pristine (100) facet of Cu, ordered monolayer of the amine C18H39N (R-NH2 → RNH2*, R = octadecyl), 4.51 molecules per nm², 2 per cell by optB88-vdW on rev-vdW-DF2 geometries (remark: not checked against measurements) → grafting energy per molecule from the vapour onto the ungrafted surface (favourable when negative) -2.75 eV